crystal & symmetry & functional & lattice constant a [Å] & lattice constant c [Å] & density [g/cm³] & mean distance to the nearest neighbour [Å] \\
\hline
Hf2CH & R-3m & PBEsol & 3.280 & 15.48 & 12.78 & 2.270 \\